First-principles data

optB88-vdW//r2SCAN+rVV10 predicts that H2 adsorbed on a full inhibitor layer of trimethoxy(propyl)silane (bound by Si(nPr)(OMe)3 + H* → SiC5H13O2* + CH4O; 1.8 per nm²) on TiN(111), with a full layer of O in the places of the next N, and H on one O in three (1.62 nm² cell) (remark: r2SCAN+rVV10 missed its lab check on layers' densities and losses) has an energy change on adsorption of the intact molecule (negative if bound) of -0.15 eV.

ωB97M-V//r2SCAN+rVV10 gives tetrakis(dimethylamido)hafnium adsorbed on a full inhibitor layer of (3-aminopropyl)triethoxysilane (bound by APTES + H* → SiC7H18NO2* + C2H6O; 1.7 per nm²) on amorphous HfO2 with 6.7 OH per 100 Å² of surface (slab cell with a surface area of 1.19 nm²) (remark: not checked against measurements; one patch of a glass that a learned potential made) an energy change on adsorption of the intact molecule (negative if bound) of -1.04 eV.